Simulation summary

1. regular Si-O bond near the a-La2O3/a-SiO2 interface, 2.7 Å into the amorphous SiO2 from interface 1, total charge 0, reaction: Si-O + HCl → Si-Cl + H-O: r2SCAN+rVV10 + transition-state theory with a kT/h prefactor (remark: one path at one site in one model; not checked against measurements) log10(kf/s⁻¹) with zero-point energy correction at 125 °C -23.5, log10(kf/s⁻¹) with zero-point energy correction at 400 °C -8.4, base-10 logarithm of the reverse rate constant (s⁻¹) including zero-point energy at 125 °C -28.5, base-10 logarithm of the reverse rate constant (s⁻¹) including zero-point energy at 400 °C -11.4
2. near-interface Ga dangling bond with three N back-bonds at SiO2/GaN(1-100), 0.7 Å into the GaN from interface 2, total charge 0, reaction: Ga• + HF → Ga-F + H: r2SCAN+rVV10 + transition-state theory with a kT/h prefactor (remark: one path at one site in one model; an end point may not be fully relaxed; more than one step, with one saddle converged; not checked against measurements) log10(kf/s⁻¹) with zero-point energy correction at 125 °C -1.0, log10(kf/s⁻¹) with zero-point energy correction at 400 °C 4.9, base-10 logarithm of the reverse rate constant (s⁻¹) including zero-point energy at 125 °C 5.5, base-10 logarithm of the reverse rate constant (s⁻¹) including zero-point energy at 400 °C 8.8
3. SiO2 on fully strained Si0.5Ge0.5(001) (a∥ = a_Si), Si dangling bond (backed by two Si and one Ge, a centre of the Pb family) near the interface, 0.9 Å into the Si0.5Ge0.5 from interface 1, total charge 0, reaction: Si• + HF → Si-F + H: RPBE + transition-state theory with a kT/h prefactor (remark: one path at one site in one model; the released atom ends up bonded, not free; an end point may not be fully relaxed; more than one step, with one saddle converged; not checked against measurements) log10(kf/s⁻¹) with zero-point energy correction at 125 °C 1.3, log10(kf/s⁻¹) with zero-point energy correction at 400 °C 6.3
4. C3≡Si• dangling bond near the SiO2/4H-SiC(1-100) interface, 0.2 Å into the 4H-SiC from interface 1, total charge 0, reaction: Si• + HF → Si-F + H: HISS + transition-state theory with a kT/h prefactor (remark: one path at one site in one model; the released atom ends up bonded, not free; a higher saddle may be missing; not checked against measurements) log10(kf/s⁻¹) with zero-point energy correction at 125 °C 0.5, log10(kf/s⁻¹) with zero-point energy correction at 400 °C 5.8
5. unsaturated bond on a Si atom bonded to three O atoms, close to the interface of SiO2 on Si0.75Ge0.25(110) strained to match Si, 4.3 Å into the amorphous SiO2 from interface 2, total charge 0, reaction: Si-Cl + H2O → Si-OH + HCl: r2SCAN+rVV10 + transition-state theory with a kT/h prefactor (remark: one path at one site in one model; an end point may not be fully relaxed; not checked against measurements) log10(kf/s⁻¹) with zero-point energy correction at 125 °C 0.8, log10(kf/s⁻¹) with zero-point energy correction at 400 °C 6.0, base-10 logarithm of the reverse rate constant (s⁻¹) including zero-point energy at 125 °C 5.5, base-10 logarithm of the reverse rate constant (s⁻¹) including zero-point energy at 400 °C 8.7
6. an N dangling bond (backed by three Ga) near the interface of SiO2 on the polar faces of Al0.25Ga0.75N, 0.9 Å into the Al0.25Ga0.75N from interface 2, the N face, (000-1), of Al0.25Ga0.75N against SiO2, total charge 0, reaction: N-H → bare N + H on a nearby anion: r2SCAN + transition-state theory with a kT/h prefactor (remark: one path at one site in one model; not checked against measurements) log10(kf/s⁻¹) with zero-point energy correction at 125 °C 0.5, log10(kf/s⁻¹) with zero-point energy correction at 400 °C 5.8, base-10 logarithm of the reverse rate constant (s⁻¹) including zero-point energy at 125 °C 10.3, base-10 logarithm of the reverse rate constant (s⁻¹) including zero-point energy at 400 °C 11.6
7. trivalent silicon defect bonded to two Si atoms and one O atom near the interface of La-doped HfO2/SiO2 on Si(001), 0.5 Å into the Si from interface 1, the upper (001) face of Si against SiO2, total charge 0, reaction: Si-H → bare Si + H in a nearby bond: r2SCAN + transition-state theory with a kT/h prefactor (remark: one path at one site in one model; the same calculation in HSE06 missed its lab check) log10(kf/s⁻¹) with zero-point energy correction at 125 °C -22.6, log10(kf/s⁻¹) with zero-point energy correction at 400 °C -7.8, base-10 logarithm of the reverse rate constant (s⁻¹) including zero-point energy at 125 °C 5.6, base-10 logarithm of the reverse rate constant (s⁻¹) including zero-point energy at 400 °C 8.8
8. intact Hf–O bond close to the HfO2/Si(001) interface, 1.7 Å into the amorphous HfO2 from interface 1, the upper (001) face of Si against HfO2, total charge 0, reaction: among the atoms of Hf-O + H2O, a step that breaks Si-O, Hf-O and O-H and forms Si-O, Si-O and O-H: r2SCAN + transition-state theory with a kT/h prefactor (remark: one path at one site in one model; a more direct path may be much lower; more than one step, with one saddle converged; not checked against measurements) log10(kf/s⁻¹) with zero-point energy correction at 125 °C -5.9, log10(kf/s⁻¹) with zero-point energy correction at 400 °C 2.0